Calculated properties

dialuminum trisulfide (C2/c), with the lattice vectors of Al2Se3; PBEsol (remark: doubtful); hole effective mass (harmonic mean over directions) 0.771 mₑ
Al2As3Na2 (P2_1/c), -2.4% biaxial strain parallel to (010); PET-MAD-S 1.6 (machine-learned potential); E_strained − E_unstrained 6.683 meV atom⁻¹; average in-plane stress (tensile positive) -2.032 GPa
ZrCr3Al2C2 (P3m1); PBEsol; calculated bandgap 0.00 eV
H6RhY (R-3m); PBEsol; volume per atom 7.9 Å³/atom
Al3CuRh2 (P4/mmm); PBEsol (remark: without LO-TO splitting); ω_max(Γ) 379 cm⁻¹
CuLa2Sn6 (Amm2), +3% biaxial strain parallel to (001); r²SCAN; longest Cu bond length in the first coordination shell 2.655 Å; lattice strain Δd/d0 of the (001) planes -1.568 %
Cu8In3Sn (R3m); PET-MAD-S 1.6 (machine-learned potential); bulk modulus B 98 GPa
Fe2Pd6V (Fmmm), -2% strain applied along the [001] axis; PBEsol (remark: doubtful); calculated bandgap 0.00 eV
InIrS4 (P2/m), with the lattice vectors of IrAuS4; PBE0; calculated bandgap 1.72 eV
BaSiAs2O8 (C2/m); r²SCAN; formation energy from the elements -2.18 eV/atom
Ba3O6Ta (C2/m); LDA; volume per atom 16.6 Å³/atom
SeSn5Te4 (R-3m); MACE-MPA-0 (machine-learned potential); volume per atom 31.6 Å³/atom
LaMnNP (P4/nmm), -1.5% biaxial strain parallel to (001); PBEsol; lattice strain Δd/d0 of the (001) planes 1.155 %
Ag2Cu2TiS4 (I-42m); PBEsol; hole effective mass (harmonic mean over directions) 1.042 mₑ
BrH3Sn (Cmc2_1); rVV10; volume per atom 18.9 Å³/atom
CuGeO5Sn (C2/c), with the lattice vectors of CdSnGeO5; r²SCAN; mean NN distance 1.841 Å; ⟨d⟩ from the Cu site to its 5 NNs 2.288 Å
AuCaCdGe2 (I-4m2); MACE-MPA-0 (machine-learned potential); elastic stiffness coefficient c44 10.23 GPa; Hill-averaged Poisson ratio 0.388; polycrystalline longitudinal elastic wave velocity vl 3.320 km s⁻¹; transverse elastic wave velocity in the polycrystal 1.421 km s⁻¹; elastic Debye temperature θD 171.6 K
BaPb3 (R-3m), +0.8% biaxial strain parallel to (0001); r²SCAN; DOS within ~0.4 eV of EF 0.475 states/eV per atom; E_strained − E_unstrained 0.630 meV atom⁻¹; average in-plane stress (tensile positive) 0.485 GPa
C4H6 (C2/m); rVV10 (remark: doubtful); hole effective mass (harmonic mean over directions) 1.289 mₑ
TiCo2NiAl2 (Amm2); PET-OMat-S (machine-learned potential); volume per atom 12.3 Å³/atom
Cu3TaSe4 (I-42m); r²SCAN (remark: doubtful); electron effective mass m* 0.46 mₑ
Ti2SnSSe5 (P3m1), on the lattice of Hf2SnSSe5; HSE06+D3(BJ); calculated bandgap 0.79 eV
MnS3Sn (P2_1/m); HSE06; net magnetization 0.62 μB/atom
AlBiCa2O6 (I4/m); MS2 (remark: doubtful); hole effective mass (harmonic mean over directions) 1.721 mₑ